Simulation summary

With r2SCAN+U, we obtain for Li3UF6 [P21/m] (remark: the magnetic order is undecided) a site magnetic moment (max.) of 2.56 μ_B, a magnetisation μ0M of 0.32 T and an E(lowest non-FM order) − E(FM) of -1 meV per magnetic atom.
Calculations on La3TaV2O9 [P21/c] with r2SCAN+U yield a site magnetic moment (max.) of 2.08 μ_B, a magnetisation μ0M of 0.00 T and an E(lowest non-FM order) − E(FM) of -40 meV per magnetic atom.
Calculations on SrFe2O4 [P21] with r2SCAN yield a site magnetic moment (max.) of 3.50 μ_B, a magnetisation μ0M of 0.00 T and an E(lowest non-FM order) − E(FM) of -418 meV per magnetic atom.
Calculations on AlVWO6 [Cmmm] with r2SCAN+U yield a site magnetic moment (max.) of 1.48 μ_B, a magnetisation μ0M of 0.00 T and an E(lowest non-FM order) − E(FM) of -21 meV per magnetic atom.